Calculated properties

formula; symmetry; case; functional; remark; isotropic ⁷⁵As hyperfine coupling a [MHz]; axial ⁷⁵As hyperfine coupling b (A∥ = a + 2b) [MHz]
zinc-blende GaAs; F-43m, cubic; (O_As–N_As) defect complex, charge 0, spin 1/2, about Cs symmetry, nucleus: As with 4 Ga at 2.45 to 2.46 Å, 6.28 Å from the atom with the most spin, mean of 2 alike; PBEsol on HSE06 geometries; "this charge is never the stable one; the isotropic part lacks core polarization; in a test radical the isotropic part was over 25% off the all-electron value"; 40.4; 5.17